compound, symmetry, case, experiment, theory, remark, formation energy from the elements [eV atom⁻¹]
GdGa3O6, Cm, -, -, MACE-MPA-0+D3(BJ) (machine-learned potential), -, -2.4
Hf3GeO8, P-43m, -, -, SevenNet-l3i5 (machine-learned potential), -, -3.1
trigonal W2MoTaS8, No. 156, -, -, rev-vdW-DF2, doubtful: it includes the strain energy of another functional's geometry, -1.1
rhombohedral BiInS3, No. 161, -, -, r²SCAN, doubtful: it includes the strain energy of another functional's geometry, -0.6
SrCaHf2O6, Cmmm, -, -, r2SCAN+D3(BJ)-ATM, -, -3.6
rhombohedral ScGa2AlO6, No. 148, R-3 order with 0% unlike pairs, -, GGA-PBE, -, -2.5
cubic Li5SbO, No. 216, -, -, GGA-PBEsol, -, -0.9
RbZn2Al2, I4/mmm, -, -, DFT-LDA, -, 0.2
CoPtSi2, Pmn21, -, -, r²SCAN, doubtful: it includes the strain energy of another functional's geometry, -0.6
orthorhombic AuAl, No. 62, -, AuAl (phase not stated): formation enthalpy -0.401 eV/atom (assumed ordered), GGA-PBE, doubtful: it includes the strain energy of another functional's geometry, -0.4
wurtzite boron monophosphide, -, -, "BP (cubic, F-43m): formation enthalpy -29 kcal/mol (295 K, from violet phosphorus)", GGA-PBEsol, -, -0.4
cubic BaSrHf2O6, No. 225, -, -, DFT-LDA, doubtful: it includes the strain energy of another functional's geometry, -3.8
MoO3, Cmcm, -, "MoO3 (orthorhombic, Pnma): formation enthalpy -745 kJ/mol (298 K)", DFT-LDA, doubtful: it includes the strain energy of another functional's geometry, -2.2
tetragonal Sr2HfRuO6, No. 124, -, -, LAK, doubtful: it includes the strain energy of another functional's geometry, -2.9
Mg2ScNbO6, P4/mmm, -, -, WC, doubtful: it includes the strain energy of another functional's geometry, -2.5
trigonal TaWMoN3, No. 156, -, -, GGA-PBE, -, -0.5
hexagonal In2GaAlSe6, No. 187, -, -, GGA-PBEsol, -, -0.5
trigonal AgPd6AuSn4, No. 164, -, -, PET-MAD-S 1.6 (machine-learned potential), -, -0.4
orthorhombic Sc2InGa2N5, No. 71, -, -, PET-MAD-S 1.6 (machine-learned potential), -, -0.9
tetragonal InAuO, No. 93, -, -, GGA-PBE, -, -0.3
rhombohedral copper aluminium ditelluride (CuAlTe2), No. 166, -, -, GGA-PBE, -, -0.1
trigonal MgZnSe2, No. 156, -, -, SevenNet-0 (machine-learned potential), -, -1.0
monoclinic PtAu2CoSi4, No. 6, -, -, MS2, doubtful: it includes the strain energy of another functional's geometry, -0.1
Au5Pb2O6, P-31m, -, -, DFT-LDA, -, -0.5